Calculated properties

Ta2NbAl9 (space group I4/mmm), Pb substituting for Al (site 4 of 4), 1 in 36 | DFT-r2SCAN | N(E) within ~0.4 eV of EF: 0.157 states/eV per atom
Sc3ZnAl3Ge2 (space group P31m) | DFT (LDA) | N(E) within ~0.4 eV of EF: 0.482 states/eV per atom